First-principles data

At the DD-PBE0 on HSE06 geometries level, the Lu_Hf-C_O complex in baddeleyite-type HfO2 (charge +2, spin 1/2, on the O site with 3 Hf at a mean 2.08 Å, about C1 symmetry, nucleus: Lu with 6 O at 2.13 to 2.28 Å and 1 C at 2.65 Å, part of the defect, 2.65 Å from the atom with the most spin) (remark: the isotropic part lacks core polarization) shows an isotropic ¹⁷⁵Lu hyperfine coupling a of -11.1 MHz and an anisotropic ¹⁷⁵Lu hyperfine constant b (A∥ = a + 2b) of 1.47 MHz.